DFT results

Q: What does r2SCAN+U give for Mg4O5W [R-3m] (remark: the magnetic order is undecided)?
A: The total magnetic moment per atom is 0.0 Bohr magnetons per atom.

Task: estimate the DFT (r2SCAN) result for Ga2SSi [R3m].
Answer: total magnetic moment per atom 0.0 Bohr magnetons per atom

Task: estimate the DFT (r2SCAN) result for BiGaIn2O5 [P-6m2].
Answer: total magnetic moment per atom 0.0 Bohr magnetons per atom

Q: What does DFT (r2SCAN) give for B4NScTi4Zn [Pmmm]?
A: The total magnetic moment per atom is 0.0 Bohr magnetons per atom.

Q: What does DFT (r2SCAN) give for TlCl [Cmmm]?
A: The total magnetic moment per atom is 0.0 Bohr magnetons per atom.

Q: What does r2SCAN+U give for Cu2O4Ra [P4/mnc]?
A: The total magnetic moment per atom is 0.0 Bohr magnetons per atom.

Task: estimate the hybrid DFT (HSE06) result for MoO2 [P31m].
Answer: total magnetic moment per atom 0.0 Bohr magnetons per atom

Q: What does DFT (r2SCAN) give for O6PbSn2 [P2_1/c]?
A: The total magnetic moment per atom is 0.0 Bohr magnetons per atom.